MgAg₅ (Cmmm, no. 65) was studied in r²SCAN, intrinsic part, bands filled at 300 K, where its spin Hall conductivity σ_SH from the r2SCAN meta-GGA equals 99 ħ/e S/cm and its r²SCAN intrinsic SHC for a spin current polarized along its flow direction equals 49 ħ/e S/cm.